First-principles data

Within DFT-PBEsol, BaSr15 (P4/mmm) is found to have a N(E) within ~0.4 eV of EF of 1.443 states/eV per atom.
Within DFT-HSE06, Ti2NbCo (Cmmm) is found to have a volume of 15.1 Å3/atom.
HgZn4S3Se2 (100) (Imm2) (slab thickness = 5.9 Å) was studied in DFT-HSE06, where its surface energy per unit area equals 0.40 J m-2.
A neutral C vacancy (site 2 of 5) in Nb2Si3C5 (P3m1) (40-atom cell) was studied in DFT-r2SCAN, where its N(E) within ~0.4 eV of EF equals 0.343 states/eV per atom.
Within DFT-PBEsol, TiNiSi-type LaPdSn (001) (slab thickness = 11.9 Å) is found to have a N(E) within ~0.2 eV of EF of 0.628 states/eV per atom.
A film with its surfaces parallel to the (110) planes of Ti2CO (roughly 8 Å in thickness, outermost Ti sites occupied by Ni) was studied in rev-vdW-DF2, where its vacuum work function equals 5.40 eV.
A neutral F vacancy (V_{F}) (site 6 of 6) in CsSnGaF6 (P1) (calculated in a cell of 27 atoms) was studied in DFT-PBEsol, where its total magnetic moment per cell equals 1 μ_B and its maximum local spin moment equals 0.124 μ_B.
Y6Mg3ZnGa2 (Cm) was studied in DFT-r2SCAN, where its volume equals 24.8 Å3/atom.
Within DFT-PBEsol, a Nb-for-Mo substitution (Nb_{Mo}) (next to 8 Mo and 4 Ni) in Mo9PtNiCu (P4mm) (1 in every 36 substituted) is found to have a N(E) within ~0.4 eV of EF of 0.782 states/eV per atom.
Within DFT-r2SCAN, a Ga-for-Al substitution (Ga_{Al}) in Ti6Al2N (P-3m1) (1 in every 6 substituted) is found to have a substitution energy E_sub of -0.22 eV.
Within r2SCAN+rVV10+SOC, an Au-for-Pd substitution (Au_{Pd}) in MgPtPd2 (P4/mmm) (1 in every 16 substituted) is found to have a N(E) within ~0.4 eV of EF of 0.771 states/eV per atom.
Neutral Ca on the Cu site (Ca_{Cu}) (4-fold site) in Ca2Cu3ZnGe4 (P-4m2) (calculated in a cell of 30 atoms) was studied in r2SCAN+D3(BJ), where its N(E) within ~0.4 eV of EF equals 0.300 states/eV per atom.
A Ga-for-Sn substitution (Ga_{Sn}) in a sheet of ZrSnSe4 (x_Ga = 25%) was studied in MVS, where its N(E) within ~0.4 eV of EF equals 0.370 states/eV per atom.
Hf3RuPd2 (P4/mmm) was studied in DFT-PBEsol, where its lowest Γ-point phonon frequency excluding acoustic modes (imaginary reported as negative) equals 58.61 cm^-1.
A Bi-for-Hg substitution (Bi_{Hg}) in HgZn3O4 (Pmn2_1) (1 in every 4 substituted) was studied in DFT-HSE06 (remark: doubtful: it includes the strain energy of another functional's geometry), where its substitution energy E_sub equals -0.63 eV.
The neutral H self-interstitial (H_{i}) in Cs3H2Br (P-3m1) (calculated in a cell of 24 atoms) was studied in optB88-vdW, where its total magnetic moment per cell equals 1 μ_B and its maximum local spin moment equals 0.129 μ_B.
Within DFT-r2SCAN, Al3BAs2P2 (Cm) is found to have a hole eff. mass (directional harmonic avg.) of 0.291 mₑ, a Voigt–Reuss–Hill shear modulus of 58.56 GPa, a VRH Young's modulus of 145.1 GPa, a mixing enthalpy with respect to Cm Al3BAs4 and Cm Al3BP4 of -6.700 meV atom⁻¹, a Voigt-Reuss-Hill Poisson ratio ν_VRH of 0.239 and a hardness (Vickers, empirical estimate) of 8.843 GPa.
Within DFT-HSE06, the (100) facet of molybdenum borocarbide (Mo2BC) (Cmcm) (slab thickness = 7.7 Å) (remark: doubtful: it includes the strain energy of another functional's geometry) is found to have a surface energy per unit area of 3.34 J m-2.
CuIn2AsSe2 (100) (I-4m2) (slab thickness = 4.2 Å) was studied in DFT-r2SCAN, where its surface energy per unit area equals 0.39 J m-2.
S substituting for Te (next to 6 Pb) in Pb2CdSeTe2 (P3m1) (1 in 8) was studied in DFT (LDA), where its theoretical widest gap in the density of states around EF equals 0.292 eV and its theoretical gap between the highest occupied and lowest unoccupied levels equals 0.292 eV.
MnCoPdAu6 (Cm) was studied in DFT-r2SCAN, where its formation energy equals -0.10 eV atom⁻¹.
Within DFT (LDA), RhCoZnSn (F-43m) is found to have a N(E) within ~0.4 eV of EF of 0.608 states/eV per atom and a maximum local spin moment of 0.000 μ_B.
Within DFT-PBEsol, a film with its surfaces parallel to the (100) planes of TiRhSi (thickness ≈ 12 Å) is found to have a N(E) within ~0.2 eV of EF of 0.746 states/eV per atom.
AuAsO3 (100) (C2/m) (slab thickness = 4.8 Å) was studied in HISS+SOC, where its theoretical direct gap Eg,dir equals 2.920 eV.
A P-for-O substitution (P_{O}) (next to 1 Mg and 2 Mo) in wolframite-type magnesium molybdate (P2/c) (x_P = 12.5%) was studied in WC, where its total magnetic moment per cell equals 1 μ_B and its maximum local spin moment equals 0.629 μ_B.
Within DFT-HSE06, BaTiV2O8 (110) (C2/m) (slab thickness = 4.7 Å) is found to have a theoretical direct gap Eg,dir of 4.146 eV.
A sheet of ZrTeS4 (P2/m) (3 layers) was studied in optB86b-vdW, where its ionization energy equals 6.07 eV.
Ti6InGaSe (F-43m) was studied in MACE-MPA-0+D3(BJ) (machine-learned potential), where its bulk modulus K equals 123 GPa.
NaBi2NbO6 (010) (P2_1/c) (slab thickness = 6.0 Å) was studied in DFT-PBEsol, where its surface energy per unit area equals 0.54 J m-2.
Co substituting for Al in B2 IrAl (Pm-3m) (1 in 16) was studied in r2SCAN+rVV10, where its N(E) within ~0.4 eV of EF equals 0.195 states/eV per atom, its spin polarization P close to the Fermi level equals -0.93 %, its total magnetic moment per cell equals 2.944 μ_B and its maximum local spin moment equals 2.116 μ_B.
A film with its surfaces parallel to the (10-10) planes of Mn2AlO6 (thickness ≈ 8 Å, indices referred to the ordered cell, Zn substituted for the outermost Mn) was studied in DFT-PBEsol, where its avg. NN distance rNN equals 1.836 angstrom, its geometric thickness (center to center of the outermost atoms) equals 6.960 angstrom and its shortest interatomic distance between a substituted site and the remainder of the film equals 1.879 angstrom.
A film with its surfaces parallel to the (100) planes of CaMn2NP (thickness ≈ 7 Å, indices referred to the ordered cell, Fe substituted for the outermost Mn) was studied in DFT-PBEsol, where its avg. NN distance rNN equals 1.979 angstrom, its geometric thickness (center to center of the outermost atoms) equals 5.337 angstrom and its shortest interatomic distance between a substituted site and the remainder of the film equals 1.688 angstrom.